Q: What does PBE give for ordered Hf₀.₅Zr₀.₅O₂ (Cmmm, no. 65)?
A: The total energy with respect to the Pmmn structure is -10.18 meV atom⁻¹.